Computed values

Task: estimate the r²SCAN+rVV10 result for the (211) facet of In$_{3}$CdLi$_{4}$ (Im$\bar{3}$m).
Answer: E$_{surf}$ 0.80 J m⁻²

Task: estimate the r2SCAN result for the (0001) facet of Pb$_{3}$Co$_{2}$La$_{9}$ (P$\bar{3}$m1) (no spin).
Answer: E$_{surf}$ 0.62 J m⁻²

Task: estimate the r2SCAN result for the (041) surface of ZrSnTe4 (Cmc21).
Answer: E$_{surf}$ 0.11 J m⁻²

Q: What does r2SCAN give for the (11$\bar{2}$0) facet of PbBAsO$_{5}$ (P3$_{1}$)?
A: The E$_{surf}$ is 0.42 J m⁻².

Q: What does r2SCAN give for the (210) facet of Al$_{2}$AgSc (P4/mmm)?
A: The E$_{surf}$ is 1.41 J m⁻².

Task: estimate the r2SCAN result for the (100) surface of Cs2Gd4Cu4S9 (C2/m).
Answer: E$_{surf}$ 0.48 J m⁻²

Q: What does r2SCAN give for the (0001) facet of Sr$_{2}$SbCl (R$\bar{3}$m) (remark: may be polar)?
A: The E$_{surf}$ is 0.55 J m⁻².

Task: estimate the r2SCAN result for the (100) facet of BaKBAs$_{2}$O$_{8}$ (Cc).
Answer: E$_{surf}$ 0.59 J m⁻²